First-principles data

- Ag<sub>16</sub>Se<sub>32</sub>Si<sub>7</sub>TiZn<sub>8</sub> (I-4, #82), (103) facet: DFT (r2SCAN) specific surface energy 0.4 J/m²
- GaLaNi (P2<sub>1</sub>/c, #14), (11-1) facet, spin polarisation off: DFT (r2SCAN) specific surface energy 1.2 J/m²
- FO<sub>4</sub>Sb<sub>3</sub> (P2/c, #13), (110) facet: r2SCAN+rVV10 specific surface energy 0.4 J/m²
- Li2PO2N (Cmc21), (100) surface: r2SCAN+rVV10 specific surface energy 0.7 J/m²
- LiMgN (Pnma, #62), (201) facet: DFT (r2SCAN) specific surface energy 1.0 J/m²
- O<sub>32</sub>Pt<sub>7</sub>S<sub>8</sub>Sn (P-1, #2), (121) facet: DFT (r2SCAN) (remark: perhaps lowered by a distortion) specific surface energy 0.5 J/m²
- Fe6Sn23 (Fm-3m), (100) surface: DFT (r2SCAN) specific surface energy 0.5 J/m²
- Mo<sub>4</sub>N<sub>3</sub> (Imm2, #44), (110) facet: DFT (PBEsol) specific surface energy 2.7 J/m²
- BaF<sub>6</sub>Si (F-43m, #216), (331) facet: DFT (r2SCAN) specific surface energy 0.4 J/m²
- Ag<sub>2</sub>CuSbSe<sub>4</sub> (I-42m, #121), (116) facet: r2SCAN+rVV10 (remark: perhaps lowered by a distortion) specific surface energy 0.5 J/m²
- wallisite (As<sub>2</sub>CuPbS<sub>5</sub>Tl), (112) facet: DFT (r2SCAN) specific surface energy 0.2 J/m²
- BeCd<sub>4</sub>Te<sub>5</sub> (R3m, #160), (11-23) facet: DFT (r2SCAN) specific surface energy 0.3 J/m²
- NTaZr (P4/nmm, #129), (210) facet: r2SCAN+rVV10 specific surface energy 2.7 J/m²
- CaMgO2 (Pmmn), (010) surface: DFT (r2SCAN) specific surface energy 0.8 J/m²
- B<sub>2</sub>Nb<sub>3</sub>Ru<sub>5</sub> (P4/mbm, #127), (211) facet: DFT (r2SCAN) specific surface energy 3.0 J/m²
- Au<sub>2</sub>BiCa<sub>2</sub> (Cmmm, #65), (151) facet: r2SCAN+rVV10 specific surface energy 0.8 J/m²
- MoTe (P6<sub>3</sub>/m, #176), (21-30) facet: r2SCAN+rVV10 specific surface energy 0.2 J/m²
- intermetallic CePd₇Au₄ (-1 2 1) (P-1, no. 2): DFT (r2SCAN) specific surface energy 1.1 J/m²
- Cu8Al7ZrO16 (R-3m), (01-12) surface: DFT (r2SCAN) specific surface energy 0.7 J/m²
- CuIr<sub>2</sub>La<sub>6</sub> (P-31m, #162), (0001) facet: DFT (r2SCAN) specific surface energy 0.6 J/m²
- CdCu<sub>2</sub>SSe<sub>3</sub>Si (Cm, #8), (001) facet: DFT (r2SCAN) specific surface energy 0.3 J/m²
- CrSnO2 (R-3m), (01-12) surface: DFT (r2SCAN) specific surface energy 0.8 J/m²
- Ga<sub>3</sub>N<sub>20</sub>O<sub>56</sub>Ru (C2, #5), (20-1) facet: r2SCAN+rVV10 specific surface energy 0.2 J/m²
- CoNbRu (Imma, #74), (001) facet: DFT (r2SCAN) specific surface energy 2.6 J/m²